When a (101) slab of Nb4WSi3 (No. 140) (4.5 Å thick film) is calculated with HISS (remark: doubtful: it includes the strain energy of another functional's geometry), the γ_surf is 2.5 J m-2.
We ran HISS on Zr5Pb3 (No. 193) and found that its mean density of states in a window of roughly ±0.4 eV centred on E_F is 0.436 states/eV per atom.
When Zn(Pt) in CrPt2Au (No. 123) (1 in every 16 substituted) is calculated with PBEsol, the cell length a is 3.932 angstrom, the lattice parameter c is 3.876 angstrom, the average distance from the dopant site to its 12 nearest neighbors is 2.758 angstrom and the atomic volume change ΔΩ/Ω_0 is -0.056 %.
We ran PBEsol on Zr3Mn2Zn (P4/mmm) and found that its formation energy is -0.1 eV/atom.